Computed values

Compound & Space group & System & Functional & Remark & Result \\
\hline
porous carbon-doped oxide (SiCOH) with a methyl-to-silicon ratio of 2:3 (Si$_{27}$C$_{18}$O$_{45}$H$_{54}$ supercell) & - & reaction Si-CH3 + H2 → Si-H + CH4 of one molecule with one Si-CH3 bond, at one 1.83 Å bond picked as typical, with the attacked Si bonded to 3 O and 1 C, and the leaving C to 3 H and 1 Si at angles of 110°, 110° and 112° to the bond & r2SCAN+rVV10 & the glass is a bond-switching model; other bonds change too & ZPE(TS) − ZPE(free gas) − ZPE(empty glass) 0.14 eV \\
acetylacetone (enol) adsorbed on bare Si(100), with buckled dimers (p(2×2)) & - & coverage 0.85 per nm², intact & r2SCAN+rVV10 & at best metastable, as a reacted form is lower in r2SCAN+rVV10 & shortest adsorbate–surface C–Si distance 1.95 angstrom; shortest adsorbate–surface O–Si distance 1.69 angstrom; largest change in d(C–O) from the free to the adsorbed molecule 0.137 angstrom; largest-magnitude change in C-C bond length on adsorption (signed) 0.125 angstrom; largest change in d(O–H) from the free to the adsorbed molecule -0.069 angstrom \\
corundum (aluminum(III) oxide) & - & P substituting for Al, charge +2, no free-carrier scattering, 1e20 defects/cm³, averaged over directions & r2SCAN + T-matrix and Boltzmann transport & this method missed its lab check on dopants that give free carriers; the defect's scattering is probably a little low & κ$_{L}$ at 200 K 64.5 W/(m·K); κ$_{L}$ at 400 K 24.8 W/(m·K); κ$_{L}$ at 600 K 16.2 W/(m·K) \\
O-covered Mo(110) (0.50 ML, threefold sites, 2×1) & - & C atom (bonded to 3 H and N; one of 8 alike) of intact adsorbed Zr(NMe2)4, coverage 0.89 per nm² & PBEsol ΔSCF on r2SCAN+rVV10 geometries & not checked against measurements; partly dissociated, with a bond stretched by over 18% & C 1s BE shift (adsorbate-free surface WF added, ref. C bonded to 3 H and N in TDMAZ gas) -0.59 eV \\
Ru(0001) (clean surface) & - & ordered monolayer of the alkyne C6H10 (R-C≡CH → RCC* + ½ H2, R = butyl), 5.29 molecules per nm², 1 per cell & rev-vdW-DF2 & this kind of calculation missed its lab check & monolayer height, measured from the uncoated surface's highest atom to the molecules' highest atom with H omitted 6.8 angstrom \\
($\bar{3}$ 7 $\bar{6}$)/($\bar{3}$ 1 $\bar{6}$) asymmetric GB (θ = 47°) of MoSi$_{2}$ (C11b) & - & - & r2SCAN & not checked against measurements; a lower structure may exist & grain boundary energy 2.25 J/m² \\
Bi diffusion along the Σ5 (310)[001] symmetric tilt grain boundary in fcc Cu & - & - & RPBE & the same calculation in r2SCAN missed its lab check; may depend on the cell's width & Q = E$_{f}$ + E$_{m}$ along [001] (E$_{f}$ = 0 if no defect must form) 1.39 eV; Q = E$_{f}$ + E$_{m}$ along [1$\bar{3}$0] (E$_{f}$ = 0 if no defect must form) 1.56 eV; minimum activation energy over directions, referenced to bulk diffusion 0.13 eV; activation enthalpy of s·δ·D$_{gb}$ relative to volume diffusion, lowest-energy direction -1.32 eV \\
gaseous Si2H5 & - & name: disilanyl radical & PBE0-D3(BJ)//ωB97X-D3(BJ) & - & adiabatic ionization potential 7.73 eV \\
ZnTe & F-43m & Hf on Zn's site & r2SCAN+rVV10 & this charge state isn't settled & nearest-neighbour Hf–Te distance, charge state 0 2.78 angstrom; Hf displacement from the ideal lattice site, charge state 0 0.01 angstrom \\
aqueous cleavage of the Si-H bond of Si(SiH3)3-H (a cluster model of silicon) by HF with acetic acid & - & 3 further explicit waters, etchant at 1 mol/L, its parts already together, direct path with no adduct & r2SCAN-D4/SMD//B3LYP-D4 & this method missed its lab check; the change with temperature is unreliable & log10 of the Eyring rate constant per bond (s⁻¹) at 80 °C and 1 M preassociated etchant -0.6 \\
amorphous In-Ga-Zn-O (In:Ga:Zn = 2:1:1) & - & O atom (bonded to 3 In and 1 Ga at 1.85 to 2.33 Å), defect-free, quenched sample 5 & HSE06 on r2SCAN geometries & such values missed their lab check; a learned potential made the glass & C_Q(¹⁷O) -3.54 MHz \\
amorphous In-Zn oxide (In:Zn = 1:3) & - & Zn atom (bonded to 3 O and 1 H; to 4 O without the defect; 1.73 Å from the defect) at interstitial H (charge -1; as H on metal; nearest metals Zn at 1.6 Å, Zn at 1.7 Å, Zn at 2.6 Å, Zn at 2.6 Å and Zn at 2.8 Å) & r2SCAN & not checked against measurements; a learned potential made the glass; usually not the lowest form at this charge; includes a lasting rearrangement of the glass; without the cell's charged background, about 0.2 eV higher per unit of positive charge; with the core hole its sign may differ & initial-state Zn 1s core-level binding energy shift relative to the Zn average in the defect-free film 0.17 eV; initial-state Zn 1s core-level binding energy shift relative to the same atom in the defect-free structure 0.41 eV \\